With r²SCAN+rVV10, we obtain for a bilayer of GaSe-type GaInSe2 (Se-Ga-In-Se from the bottom) on SnSe2 in AbC BccB stacking (registry given bottom first, anions in caps, strained to a shared lattice constant a) (remark: not checked against measurements) an energy relative to AbC AbbA stacking of 2.33 meV per unit cell, an interlayer spacing d (between the facing atomic planes) of 3.199 Å, an electrostatic potential difference (vacuum above minus vacuum below) of -197.6 mV, an interlayer shear mode frequency in the rigid-layer approximation of 13.8 cm⁻¹, an interlayer breathing mode frequency in the rigid-layer approximation of 25.4 cm⁻¹ and a net number of electrons transferred per unit area from the lower layer to the upper layer of -2.68 ×10¹² cm⁻². Calculations on a bilayer of GaSe-type Ga2SeTe (Te-Ga-Ga-Se from the bottom) on SnSe2 midway between AbC AbbA and AbC BccB stacking (sites lettered from the bottom, anions in capitals, strained to a common lattice) with optB86b-vdW (remark: not checked against measurements; rough, as the gap is nearly or fully closed; sensitive to the choice of valence shells) yield an energy relative to AbC AbbA stacking of 24.63 meV per unit cell and an interlayer spacing d (between the facing atomic planes) of 3.321 Å. With rev-vdW-DF2, we obtain for a parallel bilayer of GaSe-type AlSe on SnS2 midway between AbC AbbA and AbC BccB stacking (sites lettered from the bottom, anions in capitals, strained to a common lattice) (remark: not checked against measurements; sensitive to the choice of valence shells) an energy relative to AbC AbbA stacking of 17.76 meV per unit cell and an interlayer spacing d (between the facing atomic planes) of 3.211 Å. With optB86b-vdW, we obtain for a bilayer of GaSe-type Ga2SSe (S-Ga-Ga-Se from the bottom) on SnS2 midway between AbC AbbA and AbC BccB stacking (registry given bottom first, anions in caps, strained to a shared lattice constant a) (remark: not checked against measurements; sensitive to the choice of valence shells) an energy relative to AbC AbbA stacking of 18.36 meV per unit cell and an interlayer spacing d (between the facing atomic planes) of 3.157 Å.